{"formula": "monoclinic ZnC4H4S4", "sg": "C2", "xc": "r2SCAN", "avg. NN distance (S) [angstrom]": 1.684}
{"formula": "monoclinic Ag2GaBSe2S2", "sg": "C2", "xc": "r2SCAN", "avg. NN distance (S) [angstrom]": 1.922, "avg. NN distance (Se) [angstrom]": 2.094}
{"formula": "triclinic La2Au2S5O", "sg": "P1", "xc": "r2SCAN", "avg. NN distance (S) [angstrom]": 2.351}